DFT results

Pt$_{3}$PdCo$_{3}$ (space group R3, No. 146), fixed Co$_{3}$PdNi$_{3}$ cell by PBEsol → density of electronic states g(E) within roughly 0.2 eV on either side of the Fermi level 1.048 states/eV per atom, spin polarisation near the Fermi level -13.33 %, maximum local spin moment 1.528 Bohr magnetons
ordered Hf$_{0.25}$Zr$_{0.75}$N (space group Cmmm, No. 65), biaxial ε$_{∥}$ = +1.6%, (010) plane by r2SCAN → density of electronic states g(E) within roughly 0.2 eV on either side of the Fermi level 0.340 states/eV per atom
ZrMoPI (space group Pmm2) by LDA → density of electronic states g(E) within roughly 0.2 eV on either side of the Fermi level 0.547 states/eV per atom, average Fermi velocity 2.994 10⁵ m/s
HfMoSe₄, freestanding sheet, keeping the VMoSe₄ lattice by r2SCAN → density of electronic states g(E) within roughly 0.2 eV on either side of the Fermi level 0.429 states/eV per atom